First-principles data

Formula, Symmetry, Case, Functional, Remark, Result
amorphous ternary oxide containing indium and gallium in a mole ratio of 2 to 1, -, "In atom (bonded to 5 O; 3.71 Å from the defect) at interstitial H (charge -1; as a hydroxyl; nearest metals In at 2.8 Å, In at 2.9 Å, Ga at 2.9 Å, In at 3.0 Å and In at 3.1 Å)", DFT-r2SCAN, "such values missed their lab check, which had only other elements; a learned potential made the glass; metals trap two of the electrons, and in HSE06 such forms are almost never as stable as charge +1; includes a lasting rearrangement of the glass", C_Q(¹¹⁵In) 187 MHz; η (EFG) 0.68
amorphous In-Zn oxide (In:Zn = 5:1), -, "In atom (bonded to 5 O; to 6 O without the defect; 3.68 Å from the defect) at interstitial H (charge -1; as H on metal; nearest metals In at 1.9 Å, In at 2.0 Å, In at 2.9 Å, In at 3.1 Å and In at 3.3 Å)", DFT-r2SCAN, "such values missed their lab check, which had only other elements; a learned potential made the glass; usually not the lowest form at this charge; includes a lasting rearrangement of the glass", C_Q(¹¹⁵In) 352 MHz; η (EFG) 0.54
cubic GaAs, -, "complex of substitutional boron on the gallium site and an arsenic antisite on the gallium site, charge 0, atom: B with 4 As at 2.10 to 2.18 Å, part of the defect", PBEsol ΔSCF on r²SCAN geometries, "such values missed their lab check, which had only other elements; one k-point can split like atoms by about 0.3 eV", B 1s core-level binding energy shift relative to substitutional B on the Ga site in charge state 0 -0.23 eV
dissociation of adsorbed SiH2I2 into SiHI2* and H* on Si-terminated CoSi2(111) bearing 3.6 CO per nm², -, 1.12 nm² cell, optB88-vdW//rev-vdW-DF2, not checked against measurements, reaction energy with each species adsorbed separately -0.49 eV
"La,Ta-codoped polar orthorhombic Hf0.5Zr0.5O2 (Pca2₁) with 6.25% La and 6.25% Ta on the cation sites", -, "(001) film at +2% biaxial strain, one quasi-random Hf14Zr14La2Ta2O64 cell, uniform polarization reversal with the polar and spacer layers swapping roles", DFT (LDA), not checked against measurements, "ferroelectric switching barrier 22.2 meV per formula unit; energy of the switched state referenced to the as-built state, dopants staying on the same sites -4.2 meV per formula unit; P_sp (half the switching charge along c) 47.8 μC/cm2"
Wulff shape of monoclinic (P21/c) Hf0.5Zr0.5O2, -, "with water at a chemical potential of -1.5 eV from a free molecule's energy at 0 K, built from the faces (-101), (-111), (001), (010), (011), (100), (101), (110), (111)", r²SCAN+rVV10, not checked against measurements, area share of the (101) faces 3 %
amorphous ternary oxide containing gallium and zinc in a mole ratio of 1 to 2, -, "O atom (of a hydroxyl; neighbours Ga at 1.87 Å (which has 4 O), Zn at 2.03 Å (4 O); H at 0.976 Å; 0.98 Å from the defect) at interstitial H (charge -1; as a hydroxyl; nearest metals Ga at 2.3 Å, Zn at 2.4 Å, Ga at 2.6 Å, Ga at 2.7 Å and Zn at 2.8 Å)", HSE06 on r²SCAN geometries, "such values missed their lab check; a learned potential made the glass; it may ionize in a larger cell; metals trap two of the electrons, and in HSE06 such forms are almost never as stable as charge +1", ¹⁷O quadrupolar coupling constant C_Q 7.14 MHz; η (EFG) 0.53
clean (111) surface of iridium, -, "band of the in-plane vibration of H bonded to three Ir (mixed with the rock of CH2 bonded to two Ir; the higher in wavenumber of 2 such; one mode per cell) at the reacting site after the step Me* → CH2* + H* (earlier: Me is adsorbed alone), 1.0 nm² cell", r²SCAN+rVV10, "other bonds also changed, which the equation doesn't show; the product may have lower forms", portion of the band attributable to the stated motion 71 %
Si2H6 adsorbed on bare rutile TiO2(110), -, "coverage 0.87 per nm², reacted: split into 2 × SiH3 (on O), 1 Si-Si bond opened", RPBE-D3//r²SCAN+rVV10, "not checked against measurements; electrons probably enter the slab's conduction band, so it's sensitive to the cell and method; depends on the slab's thickness; other products may be lower", "energy of reactive adsorption from the gas phase, negative for exothermic adsorption -2.14 eV"
polar orthorhombic (Pca21) ZrO2 with N on 3.12% of the anion sites and compensating vacancies on 1.56% of the O sites, -, "(001) film at +2% biaxial strain, Zr32O61N2 cell, uniform polarization reversal with the polar and spacer layers swapping roles", DFT-r2SCAN, not checked against measurements, "ferroelectric switching barrier 22.9 meV per formula unit; energy of the switched state referenced to the as-built state, dopants staying on the same sites 22.5 meV per formula unit; P_sp (half the switching charge along c) 39.3 μC/cm2"
NiCl2 adsorbed on the Ni(111) surface, -, -, rev-vdW-DF2, -, ZPE change on adsorption 0.02 eV; adsorbate net charge from Bader charge analysis -0.54 e; ΔΦ (after minus before adsorption) at one adsorbate per 0.85 nm² -0.09 eV; upper end of the adsorbate's harmonic vibrational spectrum 341 cm-1
"(0001) face of hexagonal-phase La2O3 after hydroxylation, with OH at an areal density of 10.0 nm⁻²", -, "surface O atom (bonded to 2 La, and to Zr of the adsorbate; 0.2 Å below the adsorbate-free surface's top heavy atom; one of 2 alike) beside the adsorbed product of the step O-H* + O-Zr(NEtMe)3* → (O)2Zr(NEtMe)2* + HNEtMe (earlier: Zr(NEtMe)4 binds at O-H and loses NEtMe as HNEtMe), coverage 0.83 per nm²", r²SCAN on r²SCAN+rVV10 geometries, "one of several forms of this termination; the surface is metastable, as it has a lower form; the product may have lower forms", Bader effective charge of oxygen in the ground state -1.31 e; CLS_max − CLS_min for O 1s over like atoms (initial state) 0.21 eV
gaseous TiF4(OH2), -, name: aquatetrafluorotitanium, binary-encounter-Bethe (BEB) theory on G0W0 levels//ωB97X-D3(BJ), not checked against measurements, "σ_ion (total, electron impact, 15 eV) 0.0549 Å²; σ_ion (total, electron impact, 20 eV) 1.64 Å²; σ_ion (total, electron impact, 30 eV) 4.76 Å²; σ_ion (total, electron impact, 50 eV) 8.09 Å²; σ_ion (total, electron impact, 70 eV) 9.57 Å²; σ_ion (total, electron impact, 100 eV) 10.3 Å²"
amorphous In-Ga-Zn oxide (In:Ga:Zn = 1:1:2), -, "Zn atom (bonded to 4 O; 3.64 Å from the defect) at an O vacancy (charge +2; the missing O was bonded to 4 In; nearest metals In at 2.3 Å, In at 2.4 Å, In at 2.4 Å, Zn at 2.8 Å and In at 3.3 Å)", HSE06 on r²SCAN geometries, such values missed their lab check; a learned potential made the glass; includes a lasting rearrangement of the glass, ⁶⁷Zn NMR quadrupolar coupling parameter C_Q 26.1 MHz
bixbyite In2O3, Ia-3, "complex of substitutional nitrogen on the oxygen site and substitutional magnesium on the indium site, charge +2, spin 1, on the In site with 6 O at a mean 2.19 Å, about C1 symmetry, nucleus: O with 1 N at 1.26 Å and 1 Mg at 2.16 Å, 1.26 Å from the atom with the most spin", DD-PBE0 on HSE06 geometries, -, ¹⁷O A_iso -24.0 MHz; electron–nuclear dipolar coupling constant T for ¹⁷O (A∥ = A_iso + 2T) 25.6 MHz; oxygen-17 quadrupole coupling constant (QCC) -7.57 MHz; local spin population from Voronoi analysis 0.563 electrons
the reaction Zn(C2H5)2* → Zn(C2H5)* + C2H5* on Mo(110) precovered with 3.6 C2H5 per nm², -, 1.12 nm² cell, optB88-vdW//rev-vdW-DF2, "the same calculation in rev-vdW-DF2 missed its lab check on clean surfaces' barriers; the layer rearranges into a higher form than its reference, and a lower one may exist; an adsorbed state may be short-lived", barrier height from the adsorbed reactant to the transition state 0.00 eV
"In-Ga-Zn oxide (amorphous, 1:4:1 metal atomic ratio)", -, "Ga atom (bonded to 5 O; 2.83 Å from the defect) at interstitial H (charge -1; as a hydroxyl; nearest metals Zn at 2.4 Å, Ga at 2.4 Å, Ga at 2.4 Å, Ga at 2.5 Å and Ga at 2.7 Å)", LAK on r²SCAN geometries, "such values missed their lab check; a learned potential made the glass; metals trap two of the electrons, and in HSE06 such forms are almost never as stable as charge +1; includes a lasting rearrangement of the glass", ⁷¹Ga quadrupolar coupling constant C_Q 12.0 MHz
"C-doped InAlP2 (P4̅m2), 1.56% C_P, 3.4×10²⁰ cm⁻³", -, "ordered alloy, periodic array of neutral dopants, at the undoped r2SCAN lattice, no spin-orbit coupling", TASK on r²SCAN geometries, not checked against measurements, valence band maximum relative to the Fermi level 0.150 eV; conduction band minimum relative to the Fermi level 2.712 eV
"orthorhombic Hf0.5Zr0.5O2 MIM structure (W(001) electrodes, O excess of 6.0 atoms/nm²)", -, "O atom (bonded to 1 Zr at 2.12 Å, 2 W at 2.15 to 2.17 Å and 1 La at 2.53 Å; bonded to the added La; 1.5 Å outside the electrode's outer plane that the polarization points towards) at La on Zr's site (2.7 Å into the orthorhombic Hf0.5Zr0.5O2 from the electrode's outer plane that the polarization points towards) in a stack", LAK ΔSCF on r²SCAN geometries, "atoms' shifts narrowly missed their lab check; one small model of the interface; the stack has a lower, rebuilt form; includes a wider rearrangement of the stack; the oxide's binding energies are probably too high", "O 1s core-electron binding energy (CEBE) from the Fermi level, with one-line calibration to experiment 530.59 eV"
AlTi2C, P63/mmc, interstitial tungsten diffusion, PBEsol on r²SCAN geometries, "not checked against measurements; a lower, disordered structure isn't counted", "ΔE (true interstitial − most stable form, on a host atom's site) 0.16 eV"
yttrium aluminum garnet (Al5Y3O12), -, substitutional calcium on the yttrium site, DD-RSH-CAM, a lower state may be missing; a charge may not be stable; this method missed its lab check on levels, "ZPL (e⁻ capture at q = 0) 6.02 eV; d_FC (electron capture, initial charge state 0) 1.56 eV; average phonon energy for electron capture in charge state 0 67 meV; lower limit on the Huang–Rhys factor for electron capture by a center of charge 0 23.1; classical energy barrier to non-radiative electron capture by the defect in charge state 0 3.18 eV; peak photon energy emitted if electron capture by the 0 charge state is radiative 4.46 eV"
"Si0.5Ge0.5(100)-(2×1), with one Cl on each dimer atom", -, "F atom (bonded to Ge of the surface) of reacted NF3 (split into FN (on Ge and Si), F (on Si) and F (on Ge)), coverage 0.82 per nm²", r²SCAN+rVV10, one random arrangement of the alloy; other products may be lower, F–Ge bond length to the surface 1.77 Å; height z (z = 0 at the top heavy atom of the adsorbate-free surface) -0.4 Å
amorphous In-Ga-Zn oxide (In:Ga:Zn = 4:1:1), -, "O atom (bonded to 2 In, 1 Ga and 1 Zn; 3.98 Å from the defect) at an O vacancy holding one H (charge -1; as H on metal; the missing O was bonded to 4 In; nearest metals In at 1.8 Å, In at 2.1 Å, In at 2.5 Å, In at 2.5 Å and Ga at 3.4 Å)", HSE06 on r²SCAN geometries, "such values missed their lab check; a learned potential made the glass; it may ionize in a larger cell; metals trap two of the electrons, and in HSE06 such forms are almost never as stable as charge +1", ¹⁷O quadrupolar coupling constant C_Q 3.54 MHz
rocksalt MgO, -, "substitutional manganese on the magnesium site, charge 0, spin 5/2, about Oh symmetry, nucleus: O with 5 Mg at 2.06 to 2.11 Å and 1 Mn at 2.16 Å, 2.16 Å from the atom with the most spin, mean of 6 alike", PBEsol on HSE06 geometries, -, ¹⁷O A_iso -8.98 MHz; electron–nuclear dipolar coupling constant T for ¹⁷O (A∥ = A_iso + 2T) -1.20 MHz; oxygen-17 quadrupole coupling constant (QCC) -0.45 MHz; local spin population from Voronoi analysis 0.079 electrons